Computed values

Calculations on Ga₆PAs₅ (C2) with SevenNet-0 (machine-learned potential) yield a minimum optical phonon frequency ω_min at the Γ point (imaginary modes negative) of 81.64 cm^-1. With HSE06 hybrid DFT, we obtain for PdTiSi (P6̄2m) a calculated electronic band gap of 0.00 eV. Calculations on Au2CdPbS3Te (Cm) with DFT (PBEsol) yield a V/N of 26.5 A^3/atom. With WC, we obtain for titanium(III) phosphide (I4₁md) a calculated electronic band gap of 0.00 eV. Calculations on Au3AgIn4 (R3) with SevenNet-l3i5 (machine-learned potential) yield a formation energy of -0.16 eV/atom. Calculations on C₂H₆N₄Se₂ (P2₁/c) with r2SCAN+D3(BJ) yield a minimum optical phonon frequency ω_min at the Γ point (imaginary modes negative) of 51.48 cm^-1. With r2SCAN meta-GGA, we obtain for CaCu2O2 (I41/amd) a hole conductivity effective mass (directional harmonic mean) of 0.621 m0. Calculations on W₅VTa₄ (P4/mmm) with PET-OMat-S (machine-learned potential) yield a bulk elastic modulus of 238 GPa.